Simulation summary

PBE predicts that the (100) face of HfTiGe2Si2 (C2) (4.4 Å thick film) has a mean distance to the nearest neighbour of 2.548 Å, a distance between the film's outermost nuclei of 3.023 Å and a shortest distance between two atoms of 2.493 Å.

r²SCAN predicts that AlBN2 (Pmn21) (remark: doubtful: it includes the strain energy of another functional's geometry) has a formation energy of -1.15 eV per atom.